Computed values

Sn substituting for Ga in HfGaAl [P4/nmm] (1 in 8) was studied in AM05, where its density of states N(E) averaged over approximately EF ± 0.4 eV equals 0.422 states/eV per atom.